First-principles data

Crystal, System, Method, Remark, Isotropic hf interaction constant a of ⁶⁹Ga [MHz], Dipolar hyperfine coupling T(⁶⁹Ga) (A∥ = A_iso + 2T) [MHz]
ZB GaAs, "(V_As–C_As) defect complex, charge +1, spin 1/2, about Cs symmetry, nucleus: Ga with 3 As at 2.44 to 2.45 Å, with the most spin", hybrid DFT (HSE06), this charge is never the stable one; the isotropic part lacks core polarization, 656, 65.4
wurtzite GaN, "(Fe_Ga–B_Ga) defect complex, charge +1, spin 3, about C1 symmetry, nucleus: Ga with 4 N at 1.93 to 1.95 Å, 3.16 Å from the atom with the most spin", DD-PBE0 on HSE06 geometries, a state with opposed spins is lower; not HSE06's ground state; the isotropic part lacks core polarization, -9.94, 0.91
monoclinic Ga2O3, "(Mg_Ga–Be_Ga) defect complex, charge -1, spin 1/2, on the Ga site with 4 O at a mean 1.84 Å and the Ga site with 6 O at a mean 2.00 Å, about C1 symmetry, nucleus: Ga with 4 O at 1.81 to 1.91 Å, 1.91 Å from the atom with the most spin", r2SCAN on HSE06 geometries, the isotropic part lacks core polarization; in a test radical the isotropic part was over 25% off the all-electron value, -80.8, -1.52